We ran r2SCAN meta-GGA on an H atom (neighbours Ga at 1.67 Å (which has 4 O), Zn at 1.72 Å (3 O); nearest O at 2.51 and 2.58 Å) at interstitial H (charge -1; as H on metal; nearest metals Ga at 1.7 Å, Zn at 1.7 Å, Zn at 2.7 Å, Ga at 3.3 Å and Ga at 3.3 Å) in InGaZnO4 in the amorphous state (remark: such values missed their lab check, which had only other elements; a learned potential made the glass; usually not the lowest form at this charge; includes a lasting rearrangement of the glass) and found that its ²H quadrupolar coupling constant (C_Q) is 0.082 MHz and its electric field gradient asymmetry parameter is 0.15. We ran r2SCAN meta-GGA on an H atom (neighbours Ga at 1.58 Å (which has 3 O); nearest O at 2.62 and 2.67 Å; H at 2.23 Å) at an O vacancy holding two H (charge 0; as two H on metals; the missing O was bonded to 3 Ga; nearest metals Ga at 1.9 Å, Ga at 2.0 Å, Ga at 2.1 Å, Ga at 3.7 Å and Ga at 3.9 Å) in amorphous indium gallium oxide with an atomic In:Ga ratio of 1:5 (remark: such values missed their lab check, which had only other elements; a learned potential made the glass) and found that its ²H quadrupolar coupling constant (C_Q) is 0.071 MHz and its electric field gradient asymmetry parameter is 0.13. When an H atom (neighbours Ga at 1.70 Å (which has 4 O), In at 2.16 Å (5 O); nearest O at 2.48 and 2.48 Å) at interstitial H (charge -1; as H on metal; nearest metals Ga at 1.7 Å, In at 2.2 Å, Ga at 2.8 Å, Zn at 2.9 Å and In at 3.0 Å) in amorphous mixed oxide of indium, gallium and zinc in the atomic proportions 2:3:1 is calculated with LAK on r²SCAN geometries (remark: such values missed their lab check, which had only other elements; a learned potential made the glass; usually not the lowest form at this charge; includes a lasting rearrangement of the glass), the ²H quadrupolar coupling constant (C_Q) is 0.066 MHz and the electric field gradient asymmetry parameter is 0.08. When an H atom (neighbours In at 1.80 Å (which has 4 O), Zn at 2.02 Å (4 O), Zn at 2.21 Å (4 O); nearest O at 2.39 and 2.64 Å) at an O vacancy with one H 3.7 Å away (charge +1; as H on metal; the missing O was bonded to 3 In and 2 Zn; the metals nearest to the vacant site are Zn at 2.2 Å, In at 2.2 Å, In at 2.3 Å, In at 2.5 Å and Zn at 2.5 Å) in amorphous mixed oxide of indium, gallium and zinc in the atomic proportions 2:1:3 is calculated with r2SCAN meta-GGA (remark: such values missed their lab check, which had only other elements; a learned potential made the glass), the ²H quadrupolar coupling constant (C_Q) is 0.054 MHz and the electric field gradient asymmetry parameter is 0.26. When an H atom (of a hydroxyl; nearest O at 1.008 and 1.62 Å; its O has In at 2.11 Å (which has 6 O), Zn at 2.13 Å (5 O)) at interstitial H (charge +1; as a hydroxyl; nearest metals In at 2.5 Å, In at 2.6 Å, Zn at 2.6 Å, In at 2.7 Å and Zn at 2.7 Å) in amorphous mixed oxide of indium, gallium and zinc in the atomic proportions 5:1:3 is calculated with LAK on r²SCAN geometries (remark: such values missed their lab check, which had only other elements; a learned potential made the glass), the ²H quadrupolar coupling constant (C_Q) is 0.170 MHz and the electric field gradient asymmetry parameter is 0.01. When an H atom (neighbours Zn at 1.61 Å (which has 3 O), In at 2.03 Å (3 O); nearest O at 2.44 and 2.50 Å) at an O vacancy with one H 2.7 Å away (charge -1; as H on metal; the missing O was bonded to 2 In and 1 Ga; the metals nearest to the vacant site are In at 1.5 Å, Ga at 1.7 Å, In at 2.9 Å, Zn at 3.2 Å and In at 3.3 Å) in amorphous mixed oxide of indium, gallium and zinc in the atomic proportions 3:1:1 is calculated with HSE06 on r²SCAN geometries (remark: such values missed their lab check, which had only other elements; a learned potential made the glass; metals trap two of the electrons, and in HSE06 such forms are almost never as stable as charge +1; includes a lasting rearrangement of the glass), the ²H quadrupolar coupling constant (C_Q) is 0.056 MHz and the electric field gradient asymmetry parameter is 0.38. When an H atom (neighbours Ga at 1.58 Å (which has 3 O), In at 2.44 Å (5 O); nearest O at 2.70 and 2.74 Å) at an O vacancy holding one H (charge +1; as H on metal; the missing O was bonded to 1 In and 2 Ga; nearest metals Ga at 1.9 Å, Ga at 2.5 Å, In at 2.6 Å, In at 2.9 Å and Ga at 3.6 Å) in amorphous indium gallium oxide with an atomic In:Ga ratio of 2:1 is calculated with LAK on r²SCAN geometries (remark: such values missed their lab check, which had only other elements; a learned potential made the glass), the ²H quadrupolar coupling constant (C_Q) is 0.074 MHz and the electric field gradient asymmetry parameter is 0.18.